Computed values

* ordered InSn0.5Ge0.5Te2 (P2/m), Bi(Te) defect (next to 2 Ge, 3 In and 1 Sn), dopant: Bi, 12.5%: HSE12s+SOC density of states within about 0.4 eV of the Fermi level 0.372 states/eV per atom
* NbWMo2 (P4/mmm), neutral Mo(W) defect, supercell of 32 atoms: DFT-PBEsol density of states within about 0.4 eV of the Fermi level 0.506 states/eV per atom
* Fe2Pt5Ni7 (P4/mmm): TM density of states within about 0.4 eV of the Fermi level 1.126 states/eV per atom, spin polarisation near the Fermi level -49.26 %, largest spin moment on one atom 2.838 μB
* Ti4TaV3C4 (R3m), Zr(Ti) defect (site 2 of 2), on 1 of 8 sublattice sites: AM05 density of states within about 0.4 eV of the Fermi level 0.821 states/eV per atom
* CsAgF3 (Cmmm), neutral Cs vacancy, 30-atom cell: DFT-HSE06 density of states within about 0.4 eV of the Fermi level 0.192 states/eV per atom
* ordered PtS0.2Se1.6Te0.2 (P3m1), neutral Va(Se) defect (site 8 of 8), supercell of 45 atoms: rVV10 density of states within about 0.4 eV of the Fermi level 0.319 states/eV per atom
* PdAg8 (I4/mmm), neutral Va(Ag) defect (next to 10 Ag and 2 Pd), supercell of 27 atoms: DFT-PBEsol density of states within about 0.4 eV of the Fermi level 0.271 states/eV per atom
* Pd2In3 (P-3m1), Fe(Pd) defect, on 1 of 12 sublattice sites: BEEF-vdW (remark: doubtful) density of states within about 0.4 eV of the Fermi level 0.379 states/eV per atom
* Ag4Au5Cu (P2/m): DFT-PBEsol density of states within about 0.4 eV of the Fermi level 0.265 states/eV per atom, highest zone-centre vibration of the computed cell 176.5 cm⁻¹
* FeCoAl2 (Pmma): vdW-DF2 density of states within about 0.4 eV of the Fermi level 0.773 states/eV per atom, spin polarisation near the Fermi level -28.19 %, largest spin moment on one atom 0.399 μB
* Y2Pt3Cu (P63/mmc): DFT-PBEsol density of states within about 0.4 eV of the Fermi level 0.426 states/eV per atom
* D022 VPt3 (I4/mmm), In(V) defect, on 1 of 9 sublattice sites: DFT-PBEsol density of states within about 0.4 eV of the Fermi level 0.947 states/eV per atom, spin polarisation near the Fermi level 4.78 %
* CdO (Fm-3m): DFT-PBEsol density of states within about 0.4 eV of the Fermi level 0.315 states/eV per atom, shear modulus (Hill average) 49.12 GPa, Young's modulus (Hill average) 132.5 GPa, elastic constant C11 217.5 GPa, elastic constant C12 110.5 GPa, elastic constant C44 46.40 GPa
* Pd3InAs (P1), neutral Va(Pd) defect (site 6 of 6), supercell of 30 atoms: optB88-vdW density of states within about 0.4 eV of the Fermi level 0.414 states/eV per atom
* Ir3Co4Ag (P2/m), Fe(Co) defect (site 1 of 3), on 1 of 16 sublattice sites: TM density of states within about 0.4 eV of the Fermi level 1.100 states/eV per atom, spin polarisation near the Fermi level -35.78 %, net spin moment of the cell 34.41 μB, largest spin moment on one atom 2.948 μB
* NbCoAl5 (P4/mmm), neutral Co vacancy, 28-atom cell: DFT-PBEsol density of states within about 0.4 eV of the Fermi level 0.518 states/eV per atom
* Al8C3N4 (R-3m), Br substituting for N (site 2 of 2), 25% Br: DFT-r2SCAN density of states within about 0.4 eV of the Fermi level 0.108 states/eV per atom
* Sr2CoO2Cl2 (I4/mmm), neutral H interstitial, 35-atom cell: DFT-HSE06 density of states within about 0.4 eV of the Fermi level 0.025 states/eV per atom, spin polarisation near the Fermi level -100 %, net spin moment of the cell 14 μB, largest spin moment on one atom 2.602 μB
* Ta2WMo2 (Fmm2): DFT-PBEsol density of states within about 0.4 eV of the Fermi level 0.601 states/eV per atom
* Ta2MoZn (P4/mmm), Ga(Zn) defect, on 1 of 8 sublattice sites: DFT-HSE06 density of states within about 0.4 eV of the Fermi level 0.309 states/eV per atom
* UAsS (P4/nmm), neutral As vacancy, 24-atom cell: DFT-PBEsol density of states within about 0.4 eV of the Fermi level 1.713 states/eV per atom, spin polarisation near the Fermi level 66.42 %, largest spin moment on one atom 1.829 μB
* CaLaInSn (F-43m): DFT-r2SCAN density of states within about 0.4 eV of the Fermi level 0.603 states/eV per atom
* LaYSbTe (R3m): DFT-PBEsol density of states within about 0.4 eV of the Fermi level 0.442 states/eV per atom
* ordered Sc3AsTe1.5Se0.5 (P-1), I(Te) defect (site 1 of 2), on 1 of 9 sublattice sites: DFT (LDA) density of states within about 0.4 eV of the Fermi level 0.541 states/eV per atom
* TiMoCN (P-3m1), Nb(Ti) defect (next to 6 N), on 1 of 8 sublattice sites: DFT-r2SCAN density of states within about 0.4 eV of the Fermi level 0.455 states/eV per atom
* Pd12In3Sb (P4/mmm): r2SCAN+SOC density of states within about 0.4 eV of the Fermi level 0.588 states/eV per atom
* Zr3Co2PtAl3 (P-62m), Ru substituting for Co, 1 in 6: DFT-r2SCAN density of states within about 0.4 eV of the Fermi level 0.556 states/eV per atom
* NiNbO4 (C2/m): r2SCAN+rVV10 density of states within about 0.4 eV of the Fermi level 0.367 states/eV per atom
* TaNi5 (F-43m), neutral Va(Ni) defect (16-fold site), supercell of 24 atoms: DFT-HSE06 density of states within about 0.4 eV of the Fermi level 0.465 states/eV per atom
* Hf2GeSb (P63/mmc), neutral Ge(Hf) defect, supercell of 32 atoms: DFT-r2SCAN density of states within about 0.4 eV of the Fermi level 0.417 states/eV per atom
* Ti8Al2C3N3 (P-3m1), O substituting for N (site 2 of 2), 11.1% O: DFT-PBEsol density of states within about 0.4 eV of the Fermi level 0.334 states/eV per atom
* ordered Sn0.25Ge0.75 (R-3m), Al(Sn) defect, on 1 of 8 sublattice sites: DFT-PBEsol density of states within about 0.4 eV of the Fermi level 0.133 states/eV per atom